First-principles data

At the rSCAN level, B2 NbRu (Pm3̄m) shows an E_form of -0.16 eV/atom.